We ran LC-ωPBE on a threefold-coordinated Ga atom with one dangling bond and three N neighbours, near the interface between SiO2 and the polar faces of Al0.25Ga0.75N (0.6 Å into the Al0.25Ga0.75N from interface 1, the metal face, (0001), of Al0.25Ga0.75N against SiO2, total charge 0, reaction: among the atoms of Ga• + HF, a step that breaks F-H and forms Al-F and O-H) (remark: one path at one site in one model; an end point may not be fully relaxed; the start is hardly a minimum; not checked against measurements) and found that its initial-state energy on the reaction path, measured from the bare neutral dangling bond and isolated HF is -0.46 eV.

When a Si dangling bond back-bonded to three Si atoms near the HfSiO4/Si(001) interface (0.5 Å into the Si from interface 2, the lower (001) face of Si against HfSiO4, total charge 0, reaction: Si• + HF → Si-F + H) is calculated with r2SCAN+rVV10 (remark: one path at one site in one model; the released atom ends up bonded, not free; not checked against measurements), the initial-state energy on the reaction path, measured from the bare neutral dangling bond and isolated HF is -0.58 eV, the ΔE_TS vs. DB⁰ + HF(g) is 0.86 eV and the E_FS − E(DB⁰) − E(HF, gas) is -0.83 eV.